DFT results

formula	symmetry	system	functional	volume [Å³ per atom]
ordered Hf0.5Ti0.5CrGe	P-62m	-	r2SCAN	15.8
Y2VReN6	R3	-	r2SCAN	11.7
Tm5Ag12In3	R-3m	-	PBE	20.7
TlAg3O3	P2/c	-	r2SCAN	16.1
Na5Co7F24	P-1	-	r2SCAN+U	12.6
Sr5MnBi3O	P4/nmm	-	r2SCAN	30.9
KInGeTe4	I-4	-	r2SCAN+rVV10	36.8
Li2BeS2	Pna21	-	PBE	14.8
FeAlF6	R-3	-	r2SCAN+U	11.6
manganese(II) bicarbonate (Mn(HCO3)2)	C2/c	-	r2SCAN+U+rVV10	8.9
HfNbIr2Si2	Pmn21	-	r2SCAN	15.2
ScMgCu	P-62m	NSP calculation	r2SCAN	18.6
La3BiSe3	Pm-3m	-	r2SCAN+rVV10	34.6
Rb3PbBi3	Cm	-	r2SCAN	45.0
Mo2O4F	C2/c	-	r2SCAN+U	15.8
CrMoSb2O6	R3	-	r2SCAN	15.9
VMnCo2	Fm-3m	-	PBE	11.9
Cs2NiBr6	Fm-3m	-	r2SCAN	33.8
RbNi3Pt2Al4	R-3m	-	r2SCAN	17.1
YThTeBr5	Pm	-	rev-vdW-DF2	30.1
FeCo3PtAl3	R-3m	-	r2SCAN	12.3
Na2SiSe3	C2	-	r2SCAN	26.5
MgF2·5H2O	C2/c	-	r2SCAN+D3	7.6
TaRuSn	F-43m	-	r2SCAN	19.7
Sm3Bi5	I4/mmm	-	r2SCAN	31.9
Ta3Os9Si3B2	P-62m	-	r2SCAN	13.3
Na2PdS2	Cmc21	-	r2SCAN+rVV10	19.6
ScRh2Si	Fm-3m	-	r2SCAN	14.3
yttrium hydride oxide (YHO)	Pnma	-	r2SCAN	12.5
Lu2Zr3Ga4	Cmcm	-	r2SCAN	20.4
AgPbAuTeSe	Cmc21	-	r2SCAN+rVV10	26.8
ZrPdH3	Cmcm	-	r2SCAN	9.1